chromium monogermanide [P213, cubic] / r2SCAN / shear modulus μ 70.6 GPa / modulus of elasticity 161 GPa / Poisson's coefficient ν 0.14 / calculated density 7.06 g/cc / bulk modulus −V(∂P/∂V) 74.7 GPa / universal anisotropy 0.02
VAl2S4 [C2/m, monoclinic] / r2SCAN / shear modulus μ 47.6 GPa / modulus of elasticity 120 GPa / Poisson's coefficient ν 0.26 / calculated density 3.21 g/cc / bulk modulus −V(∂P/∂V) 81.9 GPa / universal anisotropy 0.73